InGaZnO4 (space group R3m) doped with 3.1×10²¹ cm⁻³ Sb on 25% of the Ga sites, Ga/Zn layer-ordered crystal, periodic neutral dopants, pristine r2SCAN cell, no SOC
functional: r²SCAN
remark: not checked against measurements
computed mean energy of the Sb s level in the gap (above the valence band edge): 1.59 eV
computed bottom of the Sb s level in the gap (above the valence band edge): 0.920 eV
computed top of the Sb s level in the gap (above the valence band edge): 1.85 eV
filling of the Sb s level in the gap: 100 %
share on Sb of the Sb s level in the gap: 31 %